We ran r2SCAN+rVV10 on a surface Al atom (bonded to 5 O, and to F of the adsorbate; 1.6 Å below the adsorbate-free surface's top heavy atom) beside reacted HF (split into F (on Al) and H (on O)) on hydroxylated α-Al₂O₃(11̄02) surface with 4.1 terminal and 4.1 bridging OH groups per nm² (adsorbed at a surface density of 0.82 × 10¹⁴ per cm²) (remark: other products may be lower) and found that its distance from Al to its nearest bonded O neighbour is 1.87 Å, its longest Al–O bond is 2.04 Å and its length of the Al-F bond to the adsorbed species is 1.75 Å.